Compound & System & Functional & Remark & Electronic energy difference E(doublet) − E(quartet) [eV] \\
\hline
gaseous MnCp(C2Me2)(CO)⁻ & quartet, anion of: (2-butyne)(carbonyl)(cyclopentadienyl)manganese & r²SCAN-D4//ωB97X-D3(BJ) & a ground state's spin is unsure & -0.06 \\
gaseous Cr(CO)4(CNMe)⁺ & quartet, cation of: tetracarbonyl(methyl isocyanide)chromium & B2GP-PLYP-D3(BJ)//ωB97X-D3(BJ) & a ground state's spin is unsure; spin-contaminated & -0.39 \\